{"compound": "Hf3ZrIn3(0001) surface", "space_group": "#176", "system": "film 12.5 angstroms in thickness", "method": "optB88-vdW", "remark": "doubtful: it includes the strain energy of another functional's geometry", "γ_surf [J m-2]": 1.35}
{"compound": "FeCoNi3(001) surface", "space_group": "#63", "system": "film 6.9 angstroms in thickness", "method": "PBEsol", "γ_surf [J m-2]": 2.76}
{"compound": "ordered Cd0.4Hg0.6S0.4Te0.6(11-20) surface", "space_group": "#160", "system": "film 4.4 angstroms in thickness", "method": "HISS", "remark": "doubtful: it includes the strain energy of another functional's geometry", "γ_surf [J m-2]": 0.13}
{"compound": "HfTi6Sn4", "space_group": "R-3m", "system": "(10-11) surface, 4.8 Å film", "method": "r2SCAN", "γ_surf [J m-2]": 1.54}
{"compound": "V3W3Mo2(100) surface", "space_group": "#71", "system": "film 6.1 angstroms in thickness", "method": "r2SCAN", "remark": "doubtful: the cells may differ in a second way, such as a distortion that only some of them made, so their differences needn't come from the stated change", "γ_surf [J m-2]": 3.56}
{"compound": "CaMnIrGe2", "space_group": "I-4m2", "system": "(100) surface, 4.0 Å film", "method": "LDA", "remark": "doubtful: it includes the strain energy of another functional's geometry", "γ_surf [J m-2]": 1.68}
{"compound": "Ta7Mo(11-20) surface", "space_group": "#166", "system": "film 6.9 angstroms in thickness", "method": "r2SCAN", "γ_surf [J m-2]": 2.65}
{"compound": "CsI2Br(010) surface", "space_group": "#62", "system": "film 13.1 angstroms in thickness", "method": "r2SCAN", "γ_surf [J m-2]": 0.08}
{"compound": "Ti2Ge", "space_group": "I4/mmm", "system": "(001) surface, 7.1 Å film", "method": "HISS", "remark": "doubtful: it includes the strain energy of another functional's geometry", "γ_surf [J m-2]": 1.72}
{"compound": "V3Mo4(100) surface", "space_group": "#139", "system": "film 6.1 angstroms in thickness", "method": "r2SCAN+SOC", "remark": "doubtful: it includes the strain energy of another functional's geometry", "γ_surf [J m-2]": 3.38}
{"compound": "Sc4ZrRu5", "space_group": "P4/mmm", "system": "(110) surface, 4.5 Å film", "method": "r2SCAN", "γ_surf [J m-2]": 2.05}
{"compound": "Ti2NbSn(110) surface", "space_group": "#63", "system": "film 10.4 angstroms in thickness", "method": "vdW-DF3-opt2", "remark": "doubtful: it includes the strain energy of another functional's geometry", "γ_surf [J m-2]": 1.73}
{"compound": "RbZnP(11-20) surface", "space_group": "#194", "system": "film 6.1 angstroms in thickness", "method": "PET-OMat-S (machine-learned potential)", "γ_surf [J m-2]": 0.38}
{"compound": "ScCuSSe(100) surface", "space_group": "#12", "system": "film 12.4 angstroms in thickness", "method": "PET-OMat-S+D3(BJ) (machine-learned potential)", "γ_surf [J m-2]": 0.64}
{"compound": "Mn4FeNi5(101) surface", "space_group": "#123", "system": "film 10.7 angstroms in thickness", "method": "PBEsol", "γ_surf [J m-2]": 2.42}
{"compound": "MgZr3Pt2PdIn2(010) surface", "space_group": "#38", "system": "film 19.6 angstroms in thickness", "method": "HSE06", "remark": "doubtful: it includes the strain energy of another functional's geometry", "γ_surf [J m-2]": 1.84}
{"compound": "Ni4Cu3Al(100) surface", "space_group": "#139", "system": "film 5.4 angstroms in thickness", "method": "r2SCAN", "γ_surf [J m-2]": 2.19}
{"compound": "ZrTiN(010) surface", "space_group": "#12", "system": "film 4.7 angstroms in thickness", "method": "HSEsol", "remark": "doubtful: it includes the strain energy of another functional's geometry", "γ_surf [J m-2]": 2.44}
{"compound": "TlSbO4(100) surface", "space_group": "#65", "system": "film 3.4 angstroms in thickness", "method": "PBEsol", "γ_surf [J m-2]": 1.87}
{"compound": "Pd5Al2", "space_group": "C2/c", "system": "(001) surface, 7.1 Å film", "method": "r2SCAN+SOC", "remark": "doubtful: it includes the strain energy of another functional's geometry", "γ_surf [J m-2]": 1.67}
{"compound": "Ta3W5(110) surface", "space_group": "#123", "system": "film 11.3 angstroms in thickness", "method": "HISS", "remark": "doubtful: it includes the strain energy of another functional's geometry", "γ_surf [J m-2]": 3.63}
{"compound": "Fe5Ir(100) surface", "space_group": "#65", "system": "film 8.1 angstroms in thickness", "method": "LDA", "remark": "doubtful: it includes the strain energy of another functional's geometry", "γ_surf [J m-2]": 2.94}
{"compound": "Sc3Pd2Zn3(10-10) surface", "space_group": "#189", "system": "film 11.9 angstroms in thickness", "method": "r2SCAN+D3(BJ)", "γ_surf [J m-2]": 1.91}
{"compound": "Hf2AlC MAX phase(10-10) surface", "space_group": "#194", "system": "film 14.0 angstroms in thickness", "method": "r2SCAN", "γ_surf [J m-2]": 2.58}